First-principles data

Within PET-OMAD-S (machine-learned potential), InGa2Bi3 (I-4m2, No. 119) is found to have a Voigt–Reuss–Hill shear modulus of 15.18 GPa, a Young's modulus (Voigt–Reuss–Hill average) of 40.15 GPa, a stiffness matrix element C11 of 61.18 GPa, a stiffness matrix element C12 of 20.05 GPa, a stiffness matrix element C13 of 31.69 GPa and a stiffness matrix element C33 of 50.55 GPa. IrNiCu2 (Pmm2, No. 25) was studied in PET-OMat-S (machine-learned potential), where its Voigt–Reuss–Hill shear modulus equals 69.91 GPa, its Young's modulus (Voigt–Reuss–Hill average) equals 186.8 GPa, its Poisson's ratio ν_H in the Hill approximation equals 0.336, its longitudinal wave velocity of the polycrystalline aggregate equals 4.724 km/s, its transverse sound velocity v_t of the polycrystalline aggregate equals 2.349 km/s and its Debye temperature Θ_D from the average sound velocity equals 339.2 K. InAl2AsSb2 (P3m1, No. 156) was studied in DFT (LDA), where its Voigt–Reuss–Hill shear modulus equals 27.52 GPa, its Young's modulus (Voigt–Reuss–Hill average) equals 70.93 GPa, its stiffness matrix element C11 equals 95.49 GPa, its stiffness matrix element C12 equals 37.99 GPa, its stiffness matrix element C13 equals 32.15 GPa and its stiffness matrix element C33 equals 108.2 GPa. Within BEEF-vdW, AgHg2GaTe4 (I-42m) is found to have a Voigt–Reuss–Hill shear modulus of 12.28 GPa, a Young's modulus (Voigt–Reuss–Hill average) of 32.68 GPa, a stiffness matrix element C11 of 42.52 GPa, a stiffness matrix element C12 of 26.99 GPa, a stiffness matrix element C13 of 27.46 GPa and a stiffness matrix element C33 of 40.89 GPa. Within SevenNet-0 (machine-learned potential), Ti7AlN2 (Fm-3m, No. 225) is found to have a Voigt–Reuss–Hill shear modulus of 54.62 GPa, a Young's modulus (Voigt–Reuss–Hill average) of 143.1 GPa, a stiffness matrix element C11 of 201.9 GPa, a stiffness matrix element C12 of 86.74 GPa, a stiffness matrix element C44 of 52.72 GPa and a Poisson's ratio ν_H in the Hill approximation of 0.309. Ca2In4S7O (R3m) was studied in DFT-PBEsol, where its Voigt–Reuss–Hill shear modulus equals 10.74 GPa, its Young's modulus (Voigt–Reuss–Hill average) equals 30.57 GPa, its highest Gamma-point phonon wavenumber of the calculated cell equals 398.5 cm⁻¹, its E_mix (ref. CaIn2O4 and CaIn2S4, both Fd-3m) equals 40.72 meV/atom, its Poisson's ratio ν_H in the Hill approximation equals 0.422 and its longitudinal wave velocity of the polycrystalline aggregate equals 4.428 km/s. Within PET-MAD-S 1.6+D3(BJ) (machine-learned potential), Sb4S2TeSe3 (Pm) is found to have a Voigt–Reuss–Hill shear modulus of 15.01 GPa, a Young's modulus (Voigt–Reuss–Hill average) of 36.96 GPa, a highest Gamma-point phonon wavenumber of the calculated cell of 235.9 cm⁻¹, an E_mix (ref. Sb2STe2 and Sb2SSe2, both R-3m) of 1.876 meV/atom and a Poisson's ratio ν_H in the Hill approximation of 0.231. Within PET-OMat-S (machine-learned potential), TaNbC2 (I41/amd) is found to have a Voigt–Reuss–Hill shear modulus of 169.5 GPa, a Young's modulus (Voigt–Reuss–Hill average) of 428.3 GPa, a stiffness matrix element C11 of 624.1 GPa, a stiffness matrix element C12 of 143.8 GPa, a stiffness matrix element C13 of 140.2 GPa and a stiffness matrix element C33 of 621.9 GPa. Within PET-MAD-S 1.6 (machine-learned potential), AlNbO4 (F-43m, No. 216) is found to have a Voigt–Reuss–Hill shear modulus of 19.49 GPa, a Young's modulus (Voigt–Reuss–Hill average) of 54.78 GPa, a stiffness matrix element C11 of 112.8 GPa, a stiffness matrix element C12 of 88.41 GPa, a stiffness matrix element C44 of 26.65 GPa and a Poisson's ratio ν_H in the Hill approximation of 0.405. Sr3Mg3N2Sb2 (Fmmm, No. 69) was studied in DFT-PBEsol, where its Voigt–Reuss–Hill shear modulus equals 47.53 GPa, its Young's modulus (Voigt–Reuss–Hill average) equals 113.6 GPa, its highest Gamma-point phonon wavenumber of the calculated cell equals 408.8 cm⁻¹, its Poisson's ratio ν_H in the Hill approximation equals 0.195, its longitudinal wave velocity of the polycrystalline aggregate equals 5.204 km/s and its transverse sound velocity v_t of the polycrystalline aggregate equals 3.203 km/s. Within DFT-PBEsol, SnSSe (I212121, No. 24) is found to have a Voigt–Reuss–Hill shear modulus of 7.31 GPa, a Young's modulus (Voigt–Reuss–Hill average) of 18.57 GPa, a Poisson's ratio ν_H in the Hill approximation of 0.269, a longitudinal wave velocity of the polycrystalline aggregate of 2.297 km/s and a transverse sound velocity v_t of the polycrystalline aggregate of 1.291 km/s. YPd2Al3 (P6/mmm, No. 191) was studied in PET-OMAD-S (machine-learned potential), where its Voigt–Reuss–Hill shear modulus equals 64.24 GPa, its Young's modulus (Voigt–Reuss–Hill average) equals 161.6 GPa, its stiffness matrix element C11 equals 181.4 GPa, its stiffness matrix element C12 equals 61.96 GPa, its stiffness matrix element C13 equals 72.01 GPa and its stiffness matrix element C33 equals 237.0 GPa. Within DFT-PBEsol, CuAgHgSiTe4 (I-4) is found to have a Voigt–Reuss–Hill shear modulus of 18.36 GPa, a Young's modulus (Voigt–Reuss–Hill average) of 49.31 GPa, a highest Gamma-point phonon wavenumber of the calculated cell of 341.5 cm⁻¹, an E_mix (ref. Cu2HgSiTe4 and Ag2HgSiTe4, both I-42m) of -0.527 meV/atom, a Poisson's ratio ν_H in the Hill approximation of 0.343 and a longitudinal wave velocity of the polycrystalline aggregate of 3.427 km/s. Ca2HgF6 (Immm, No. 71) was studied in DFT-PBEsol, where its Voigt–Reuss–Hill shear modulus equals 32.17 GPa, its Young's modulus (Voigt–Reuss–Hill average) equals 86.30 GPa, its Poisson's ratio ν_H in the Hill approximation equals 0.342, its longitudinal wave velocity of the polycrystalline aggregate equals 4.999 km/s and its transverse sound velocity v_t of the polycrystalline aggregate equals 2.452 km/s. Ta3Ti2CN4 (P3m1, No. 156) was studied in SevenNet-l3i5 (machine-learned potential), where its Voigt–Reuss–Hill shear modulus equals 152.2 GPa, its Young's modulus (Voigt–Reuss–Hill average) equals 386.7 GPa, its stiffness matrix element C11 equals 485.4 GPa, its stiffness matrix element C12 equals 186.1 GPa, its stiffness matrix element C13 equals 121.7 GPa and its stiffness matrix element C33 equals 706.5 GPa. Pb4Se5S3 (Cm) was studied in PET-OMat-S (machine-learned potential), where its Voigt–Reuss–Hill shear modulus equals 14.16 GPa, its Young's modulus (Voigt–Reuss–Hill average) equals 36.44 GPa, its highest Gamma-point phonon wavenumber of the calculated cell equals 242.6 cm⁻¹, its E_mix (ref. PbS2 and PbSe2, both Fd-3m) equals 1.432 meV/atom, its Poisson's ratio ν_H in the Hill approximation equals 0.287 and its longitudinal wave velocity of the polycrystalline aggregate equals 2.738 km/s. RhPtNi2Cu4 (Fmm2) was studied in PET-OMat-S (machine-learned potential), where its Voigt–Reuss–Hill shear modulus equals 63.43 GPa, its Young's modulus (Voigt–Reuss–Hill average) equals 169.9 GPa, its highest Gamma-point phonon wavenumber of the calculated cell equals 252.1 cm⁻¹, its E_mix (ref. PtNiCu2 and RhNiCu2, both Pmm2) equals 0.841 meV/atom, its Poisson's ratio ν_H in the Hill approximation equals 0.339 and its longitudinal wave velocity of the polycrystalline aggregate equals 4.827 km/s. In2BiSbTe4 (P2/m, No. 10) was studied in DFT (LDA), where its Voigt–Reuss–Hill shear modulus equals 27.14 GPa, its Young's modulus (Voigt–Reuss–Hill average) equals 67.30 GPa, its Poisson's ratio ν_H in the Hill approximation equals 0.240, its longitudinal wave velocity of the polycrystalline aggregate equals 3.322 km/s, its transverse sound velocity v_t of the polycrystalline aggregate equals 1.943 km/s and its Debye temperature Θ_D from the average sound velocity equals 204.4 K. Ag2SiSTe2 (Cmc21, No. 36) was studied in PET-OMat-S (machine-learned potential), where its Voigt–Reuss–Hill shear modulus equals 11.75 GPa, its Young's modulus (Voigt–Reuss–Hill average) equals 32.14 GPa, its Poisson's ratio ν_H in the Hill approximation equals 0.368, its longitudinal wave velocity of the polycrystalline aggregate equals 3.243 km/s, its transverse sound velocity v_t of the polycrystalline aggregate equals 1.483 km/s and its Debye temperature Θ_D from the average sound velocity equals 164.8 K. Within SevenNet-l3i5 (machine-learned potential), Fe2Pd3Au (P4/mmm) is found to have a Voigt–Reuss–Hill shear modulus of 48.48 GPa, a Young's modulus (Voigt–Reuss–Hill average) of 133.9 GPa, a stiffness matrix element C11 of 316.7 GPa, a stiffness matrix element C12 of 96.17 GPa, a stiffness matrix element C13 of 149.3 GPa and a stiffness matrix element C33 of 273.4 GPa. BaSrSn2S4 (P2/m) was studied in PET-OMat-S (machine-learned potential), where its Voigt–Reuss–Hill shear modulus equals 26.46 GPa, its Young's modulus (Voigt–Reuss–Hill average) equals 67.45 GPa, its Poisson's ratio ν_H in the Hill approximation equals 0.275, its longitudinal wave velocity of the polycrystalline aggregate equals 4.429 km/s, its transverse sound velocity v_t of the polycrystalline aggregate equals 2.469 km/s and its Debye temperature Θ_D from the average sound velocity equals 268.8 K. SrGeF6 (Fm-3m, No. 225) was studied in SevenNet-0 (machine-learned potential), where its Voigt–Reuss–Hill shear modulus equals 20.03 GPa, its Young's modulus (Voigt–Reuss–Hill average) equals 53.14 GPa, its stiffness matrix element C11 equals 129.7 GPa, its stiffness matrix element C12 equals 11.82 GPa, its stiffness matrix element C44 equals 7.73 GPa and its Poisson's ratio ν_H in the Hill approximation equals 0.327. Within DFT-PBEsol, Li2InGaSe4 (I-42m, No. 121) is found to have a Voigt–Reuss–Hill shear modulus of 15.42 GPa, a Young's modulus (Voigt–Reuss–Hill average) of 40.78 GPa, a stiffness matrix element C11 of 55.28 GPa, a stiffness matrix element C12 of 39.67 GPa and a stiffness matrix element C13 of 28.13 GPa. RbMg4P2As (P4/mmm) was studied in PBEsol+D3(BJ), where its Voigt–Reuss–Hill shear modulus equals 23.24 GPa, its Young's modulus (Voigt–Reuss–Hill average) equals 57.36 GPa, its stiffness matrix element C11 equals 97.30 GPa, its stiffness matrix element C12 equals 19.00 GPa and its stiffness matrix element C13 equals 13.55 GPa.